Computed values

| Crystal | Symmetry | System | Functional | Result |
|---|---|---|---|---|
| rhombohedral Ba₃NiRhO₆ | R-3c | - | r2SCAN | highest spin magnetic moment among all atomic sites 1.560 Bohr magnetons |
| orthorhombic tantalum(V) oxide | Cmmm | +3% uniaxial strain along [001] | MACE-MPA-0 (machine-learned potential) | strain energy 22.91 meV/atom; σ_uniaxial (tensile > 0) 16.57 GPa |